Within r2SCAN, half-Heusler TiPdSn (F-43m) (at 300 K) is found to have a 50% quantile of the κ<sub>L</sub>-weighted phonon frequency distribution for a 100 nm grain size of 75 1/cm and a 90% quantile of the κ<sub>L</sub>-weighted phonon frequency distribution for a 100 nm grain size of 167 1/cm.

Within r2SCAN+rVV10, K<sub>3</sub>AsSe<sub>3</sub> (P2<sub>1</sub>3, cubic) (at 300 K) is found to have a 50% quantile of the κ<sub>L</sub>-weighted phonon frequency distribution for a 100 nm grain size of 23 1/cm and a 90% quantile of the κ<sub>L</sub>-weighted phonon frequency distribution for a 100 nm grain size of 98 1/cm.

Within r2SCAN, RbLuBeF<sub>6</sub> (P2<sub>1</sub>/m, monoclinic) (at 300 K) is found to have a 50% quantile of the κ<sub>L</sub>-weighted phonon frequency distribution for a 100 nm grain size of 51 1/cm and a 90% quantile of the κ<sub>L</sub>-weighted phonon frequency distribution for a 100 nm grain size of 241 1/cm.

Within r2SCAN+U, CoGa<sub>2</sub>TiO<sub>6</sub> (R3, rhombohedral) (at 600 K) is found to have a 50% quantile of the κ<sub>L</sub>-weighted phonon frequency distribution for a 100 nm grain size of 90 1/cm and a 90% quantile of the κ<sub>L</sub>-weighted phonon frequency distribution for a 100 nm grain size of 228 1/cm.

Within r2SCAN+rVV10, K<sub>2</sub>SiAs<sub>2</sub> (Ibam, orthorhombic) (at 600 K) is found to have a 50% quantile of the κ<sub>L</sub>-weighted phonon frequency distribution for a 100 nm grain size of 45 1/cm and a 90% quantile of the κ<sub>L</sub>-weighted phonon frequency distribution for a 100 nm grain size of 326 1/cm.

Within r2SCAN+rVV10, Ag<sub>2</sub>ScAlTe<sub>4</sub> (I-4, tetragonal) (at 300 K) is found to have a 50% quantile of the κ<sub>L</sub>-weighted phonon frequency distribution for a 100 nm grain size of 30 1/cm and a 90% quantile of the κ<sub>L</sub>-weighted phonon frequency distribution for a 100 nm grain size of 83 1/cm.

Sr2Ag(PO4)2 (C2/m) (at 600 K) was studied in r2SCAN, where its 50% quantile of the κ<sub>L</sub>-weighted phonon frequency distribution for a 100 nm grain size equals 60 1/cm and its 90% quantile of the κ<sub>L</sub>-weighted phonon frequency distribution for a 100 nm grain size equals 262 1/cm.

CuGeO<sub>3</sub> (C2/m, monoclinic) (at 300 K) was studied in r2SCAN+rVV10, where its 50% quantile of the κ<sub>L</sub>-weighted phonon frequency distribution for a 100 nm grain size equals 106 1/cm and its 90% quantile of the κ<sub>L</sub>-weighted phonon frequency distribution for a 100 nm grain size equals 250 1/cm.